First-principles data

- FeRh4La2Sb3 (P-4m2), in the La2Rh4FeAs3 lattice: rMGGAC net moment 0.31 μB/atom
- SnMnAgTlI6 (R3): MS2 mean electron mass 0.74 m_e
- Ti2WSi2C5 (R3m), at a pressure of 2.5 GPa: r2SCAN density of states within about 0.2 eV of the Fermi level 0.322 states/eV per atom
- argyrodite Li6PO5Cl: LAK calculated smallest direct gap 6.226 eV
- zinc-blende MgSe, +3% equibiaxial strain in (001): HSE06 volume 26.6 Å³/atom
- C5H4N2O3Se2 (P-1): HSE06+D3 lattice constant a 5.971 Å, lattice constant b 7.557 Å, lattice constant c 9.463 Å, density 2.556 g/cm³, mean distance to the nearest neighbour 1.247 Å, shortest distance from C to its first shell of neighbours 1.211 Å
- NbMoCN (C2/m): PBEsol volume 10.5 Å³/atom
- C5H4N2Se2 (P21/m), +1% equibiaxial strain in (010): r2SCAN+rVV10 volume 11.9 Å³/atom
- Hf6NO (P-3), -1% biaxial strain in the (0001) plane: HSE06 density of states within about 0.4 eV of the Fermi level 0.341 states/eV per atom
- PdNiSn (P4/nmm): PBEsol energy of formation -0.35 eV/atom
- CuLuSrS2Se (Cmcm): PET-OMat-S (machine-learned potential) energy of formation -1.62 eV/atom
- Pb3SSe2 (C2/c): LAK calculated band gap 1.03 eV
- TaLuS4 (P2/m): HSE06+D3(BJ) calculated smallest direct gap 0.614 eV, shear modulus (Hill average) 33.70 GPa, Young's modulus (Hill average) 81.00 GPa, Poisson's ratio (Hill average) 0.202
- K2Ga2As3 (P21/c), +2.25% uniaxial strain along [100], other dimensions held: PBEsol mean electron mass 0.15 m_e
- Zn4Ag5Nb (P4/mmm): PBEsol density of states within about 0.2 eV of the Fermi level 0.403 states/eV per atom
- CuSn2Te2F2 (P-4m2): PBEsol (remark: doubtful) density of states within about 0.4 eV of the Fermi level 0.391 states/eV per atom
- Zr6GeSb2 (P-62m), P-62m order with 50% unlike pairs: PBEsol volume 21.2 Å³/atom
- Na2CoF6 (Fm-3m): PBEsol calculated band gap 0.00 eV
- Mg5HgSSe5 (R3): PET-MAD-S 1.6 (machine-learned potential) volume 26.3 Å³/atom
- CH4N2O (P21212): HSE12s+SOC calculated band gap 7.01 eV
- NbAlSr2O6 (P4/mmm): r2SCAN calculated smallest direct gap 1.435 eV
- ordered FeAl1.5Ga0.5 (C2), in the Ru2Al3Ga lattice: r2SCAN bulk modulus 106 GPa
- B2 GaCo, at a pressure of 20 GPa: vdW-DF3-opt2 density of states within about 0.2 eV of the Fermi level 0.633 states/eV per atom, mean Fermi velocity 2.818 10⁵ m/s
- hexagonal NiSrO3, +2.4% (11-20) biaxial strain, out-of-plane dimension fixed: r2SCAN+SOC energy relative to the unstrained cell 11.23 meV/atom, mean in-plane stress, positive in tension 5.972 GPa